First-principles data

* wurtzite GaN with 16.7% Yb on the cation sublattice, stress-free, one quasi-random Ga40Yb8N48 cell, single domain: HSE06 (remark: not checked against measurements) C11 301 GPa, C12 132 GPa, C13 113 GPa, C33 291 GPa, C44 83 GPa